First-principles data

Crystal & Space group & Case & Method & Result & observed \\
\hline
AgInSe2 & Fdd2, No. 43 & - & DFT-HSE06 & lattice constant a 8.718 Å; lattice constant b 8.714 Å; lattice constant c 11.90 Å; density 5.593 g/cm³; mean distance to the nearest neighbour 2.621 Å; mean distance from In to its 4 nearest neighbours 2.604 Å & AgInSe2 (chalcopyrite, I-42d): density 5.81 g/cm³ (X-ray) \\
Sr2OsH6 & Fm-3m, No. 225 & substitutional La on the Sr site, 1/8 substitution & DFT-r2SCAN & lattice constant a 7.608 Å; mean distance from the doped site to its 12 nearest neighbours 2.656 Å; change in volume per atom -0.327 % & - \\